formula	space group	case	method	remark	result
Pb2MgGe2S5	R3m, no. 160	-	r²SCAN	-	V/N 22.0 A^3/atom
AuCs2As	Cmcm, no. 63	+0.75% biaxial strain in the (001) plane	AM05	-	calculated VBM–CBM gap 0.88 eV
Zn4SeTe3	R-3m, no. 166	-	SevenNet-0 (machine-learned potential)	without LO-TO splitting	ω_max(Γ) 142 cm^-1
Zn6S3Se2Te	P3m1	+0.75% biaxial strain in the (0001) plane	LDA	-	energy relative to the unstrained structure 1.064 meV per atom; average in-plane stress (tensile positive) 1.065 GPa